DFT results

A surface Ir atom (bonded to 9 Ir, and to N of the adsorbate; 1.2 Å below the adsorbate-free surface's top heavy atom) beside intact adsorbed benzotriazole on p(2×2)-O/Ir(111) (0.25 ML, fcc hollow) (at a coverage of 0.98/nm²) was studied in PBEsol ΔSCF on r2SCAN+rVV10 geometries (remark: its lab check passed, but had no case like this), where its iridium 4f7/2 electron binding energy below the Fermi level after calibration against a single experimental peak equals 60.63 eV and its Ir 4f7/2 core-level shift with respect to the substrate line equals -0.17 eV.
MoOI4* dissociation to MoOI3* + I* at the (321) surface of molybdenum was studied in harmonic transition-state theory on optB88-vdW//rev-vdW-DF2 (remark: the same calculation in rev-vdW-DF2 missed its lab check on barriers; a pose with a barely broken bond is lower), where its log₁₀(k_−1/s⁻¹), reverse step, per site with θ = 1 for each reacting adsorbate, T = 300 °C equals -4.5.
Within r2SCAN+rVV10, the reaction HfCp2Me2 → Hf(C5H5)2Me* + Me* (HfCp2Me2 = bis(cyclopentadienyl)dimethylhafnium) at a full inhibitor layer of (dimethylamino)trimethylsilane (bound by SiMe3(NMe2) → SiC5H14N* + ½ H2; 2.0 per nm²) on bare W(110) (1.48 nm² cell) (remark: the inhibitors move aside, over an unknown barrier) is found to have a Bader charge of the reacting W atom at the transition state of -0.03 e, a Bader charge of the reacting Hf atom at the transition state of 2.03 e and a Bader charge of the reacting C atom at the transition state of -0.41 e.
extra O atom at an interstitial site in an Ru(0001)/a-Al2O3/Ru(0001) sandwich (1.4 Å from the outermost atomic plane of the electrode at interface 1, 10.5×10¹³ cm⁻²) was studied in HSE (remark: one site in one model; includes a wider rearrangement of the stack; run without spin; only its sign was checked against measurements), where its change in the barrier to electrons at the gate electrode (positive when the effective work function goes up) equals -0.18 eV.
The reaction Al(NMe2)* + 2 F* → Al vacancy + AlF2(NMe2)(g) at a top Al atom (originally bonded to 5 F) on α-AlF3(01-12) at its fivefold site (1.92 nm² cell) was studied in RPBE//r2SCAN+rVV10 (remark: not checked against measurements; a state may be metastable), where its E_des of the etch product equals 2.31 eV.
A Ga atom (in C2H6Ga; bonded to 2 C, and to Si of the surface) of reacted GaMe3 (split into C2H6Ga (on Si) and CH3 (on Si)) on Si(100)-(2×1), with one F on each dimer atom (coverage 0.85 per nm²) was studied in r2SCAN+rVV10 (remark: other products may be lower), where its bond distance R(Ga–C) equals 1.95 Å, its adsorbate–substrate bond distance d(Ga–Si) equals 2.43 Å and its vertical offset Δz from the highest non-H atom of the pre-adsorption surface equals 0.9 Å.
gaseous ZnEt(OSiH3) (name: ethyl(siloxo)zinc) was studied in ωB97M-V//ωB97X-D3(BJ) (remark: not checked against measurements), where its VIE equals 10.19 eV, its adiabatic ionization energy equals 9.48 eV, its adiabatic EA equals 0.12 eV and its anion VDE equals 1.14 eV.
the gas-phase dissociative ionization e⁻ + Ti(NHMe)(OMe)3 → Ti(NHMe)(OMe)2⁺ + OCH3 + 2 e⁻ was studied in B2GP-PLYP-D3(BJ)//ωB97X-D3(BJ) (remark: not checked against measurements), where its 0 K thermochemical threshold energy equals 10.31 eV.
the AsGaIn≡As• defect near the interface of Al2O3 on As-ended In0.5Ga0.5As(001) (1.4 Å into the In0.5Ga0.5As from interface 2, the lower As-terminated (001) face of In0.5Ga0.5As against Al2O3, total charge 0, reaction: among the atoms of As• + H2O, a step that breaks O-H and forms As-H) was studied in r2SCAN+rVV10 (remark: one path at one site in one model; a more direct path may be much lower; the reactants have a lower arrangement; not checked against measurements), where its forward barrier height equals 0.21 eV.
Within ωB97M-V//PBE0-D3(BJ), the gas-phase reaction Ba(OiPr)2 → Ba(OH)(OiPr) + propene (remark: not checked against measurements) is found to have a ΔrH(298 K) of 61.1 kJ/mol, a Gibbs free energy of reaction at 298 K and 1 bar of 8 kJ/mol, a Gibbs free energy of reaction at 500 K and 1 bar of -31 kJ/mol and a Gibbs free energy of reaction at 700 K and 1 bar of -70 kJ/mol.
Within LDA, NaTaO3 in its perovskite form (coherent (001) layer, biaxial misfit strain u_m = -2%, Pnma phase, pseudo-cubic axes ordered a ≤ b) (remark: not checked against measurements) is found to have a unit cell parameter a of 3.770 Å, a lattice parameter b of 3.770 Å, a c of 3.891 Å, a formula unit volume V_fu of 55.30 Å3 and an avg. ∠M–X–M (X = anion linking MX₆ octahedra) of 152.7 degrees.
Within r²SCAN, Ti:Hf0.5Zr0.5O2 in the antipolar Pbca phase, 6.25 cation% Ti (on a (111) polar-phase template at +2% epitaxial strain, in its own energetically favored orientation, one Hf15Zr15Ti2O64 quasirandom configuration) (remark: not checked against measurements) is found to have a relative energy with respect to the ferroelectric Pca2_1 film of 14.4 meV per formula unit.
Within HSE, the C_Si–Mg_Si pair in quartz (SiO2) in P3_221 (charge -1, spin 1/2, about C1 symmetry, nucleus: Si with 4 O at 1.56 to 1.65 Å, 4.66 Å from the atom with the most spin) (remark: the isotropic part lacks core polarization) is found to have a Fermi-contact hyperfine coupling a for silicon-29 of -1.16 MHz and an axial spin-dipolar term b of the ²⁹Si A-tensor (A∥ = a_iso + 2b) of -0.24 MHz.
Within r2SCAN+rVV10, ZnMe2 adsorbed on bare C54-TiSi2(001) (0.64 intact molecules per nm²) (remark: not checked against measurements; the thin slab distorts; the surface is metastable, as it has a lower form) is found to have an adsorption energy, negative when adsorption is favourable of -2.04 eV.
Within r2SCAN on r2SCAN+rVV10 geometries, an O atom (bonded to C, and to Ga of the surface) of intact adsorbed CO2 on pristine surface of amorphous InGaZnO4 (at a coverage of 0.86/nm²) (remark: one small patch, and a learned potential made the glass; a bond of the surface opens) is found to have a ground-state Bader charge of O of -1.22 e, a final-state Bader charge of O, including the core-hole charge of -0.69 e and an increase in the adsorbate's Bader electron population with the core hole (an overestimate of the charge transfer) of 0.39.
Within r2SCAN on r2SCAN+rVV10 geometries, a Hf atom (bonded to 4 Cl, and to 2 Ni and Si of the surface) of intact adsorbed HfCl4 on clean NiSi(010) surface (indexed in Pnma with b as the shortest axis) (at a coverage of 0.89/nm²) (remark: the thin slab distorts; the surface is metastable, as it has a lower form) is found to have a ground-state Bader charge of Hf of 2.11 e, a final-state Bader charge of Hf, including the core-hole charge of 1.80 e and an increase in the adsorbate's Bader electron population with the core hole (an overestimate of the charge transfer) of 1.08.
Within PBEsol ΔSCF on r2SCAN+rVV10 geometries, a C atom (bonded to 2 H, and to O and Al of the surface) of intact adsorbed CH2 on amorphous Al2O3 with 7.2 OH groups/nm² (at a coverage of 0.90/nm²) (remark: not checked against measurements; one small patch, and a learned potential made the glass; the surface is metastable, as it has a lower form; at best metastable, as a reacted form is lower; a bond of the surface opens) is found to have an E_B(C 1s) − E_B(C 1s of C bonded to 4 H in gas-phase CH4) of -0.46 eV.
Within B2GP-PLYP-D3(BJ)//ωB97X-D3(BJ), gaseous GaHI (name: hydridoiodogallium) (remark: not checked against measurements) is found to have a VIE of 8.06 eV, an adiabatic ionization energy of 7.12 eV and an adiabatic EA of 2.10 eV.
Within r²SCAN, an O vacancy near the interface of HfO2/SiO2 on Si(001) (1.6 Å into the amorphous HfO2 from interface 2, the first interface of SiO2 with HfO2, total charge +1, reaction: H in the O vacancy → the vacancy + H on a nearby anion) (remark: one path at one site in one model; an end point may not be fully relaxed; only H's modes are counted; not checked against measurements) is found to have a ZPE correction to the forward barrier (H) of -0.030 eV, a zero-point energy contribution to the forward reaction barrier for deuterium of -0.021 eV, a ZPE(transition state) − ZPE(final state) for hydrogen of -0.137 eV, a ΔE_ZPE,rev (D) of -0.097 eV, a ZPE correction to ΔE_rxn with ordinary hydrogen (protium) of 0.107 eV and a ZPE correction to the reaction energy (D) of 0.076 eV.
TiO2 anatase (I41/amd film, (001) orientation, biaxial strain of -1%, a ≤ b along the ideal anatase axes) was studied in GGA-PBEsol (remark: the same calculation in r2SCAN+rVV10 missed its lab check; r2SCAN+rVV10 missed a lab check of how strain shifts anatase's soft mode), where its soft-mode wavenumber along a equals 243 1/cm, its soft TO mode frequency for E ∥ b equals 243 1/cm, its frequency of the soft mode polarized along c equals 322 1/cm, its ratio of the soft-mode dielectric strength to the ionic permittivity along a equals 0.73, its soft-mode dielectric strength normalised to the sum over all polar phonons (E ∥ b) equals 0.73 and its relative contribution of the soft mode to the lattice dielectric constant along c equals 1.
Within r²SCAN, Hf2Pt3 in I4/mmm (r2SCAN structure) (remark: the lattice has imaginary phonons at 295 K in one or more functionals) is found to have a Sharvin conductance per unit area through the (001) plane of 0.435 ×10¹⁵ S/m², a Sharvin conductance per unit area through the (100) plane of 0.583 ×10¹⁵ S/m², a Sharvin conductance per unit area through the (110) plane of 0.619 ×10¹⁵ S/m², a Sharvin conductance per unit area through the (101) plane of 0.581 ×10¹⁵ S/m² and a Sharvin conductance per unit area through the (111) plane of 0.617 ×10¹⁵ S/m².
the reaction Ti(NH2)CpCl2* → Ti(NH2)CpCl* + Cl* on N/Ti-terminated TiN(100) was studied in harmonic transition-state theory on RPBE//rev-vdW-DF2, where its log10 of the rate constant of the forward reaction in s⁻¹ at 200 °C equals 11.4, its log10 of the rate constant of the forward reaction in s⁻¹ at 300 °C equals 11.7, its log10 of the rate constant of the forward reaction in s⁻¹ at 400 °C equals 11.8 and its log₁₀(k_−1/s⁻¹), reverse step, per site with θ = 1 for each reacting adsorbate, T = 300 °C equals 6.6.
a free-standing (100) film of 6 cation layers cut from polar orthorhombic (Pca21) HfO2 (polar axis c, with 2 HF taken up on each face per 25 Å² cell) was studied in HSE06 on r2SCAN+rVV10 geometries (remark: not checked against measurements; sensitive to the arrangement of H), where its vacuum-level difference ΔE_vac between the two sides (absolute value) equals 0.00 eV and its ionization energy shift with respect to the bare film (referenced to the bulk band edge, average of both faces) equals -0.39 eV.
Zr_In in ZB InP (charge state +1, free-carrier scattering neglected, defect concentration 1 × 10²⁰ cm⁻³) was studied in HSE06 (partly with r2SCAN force constants) + T-matrix and Boltzmann transport (remark: the same calculation in r2SCAN missed its lab check on dopants that give free carriers; the defect's scattering is probably a little low), where its κ_L (300 K, defect IFC perturbation only) equals 34.8 W m-1 K-1.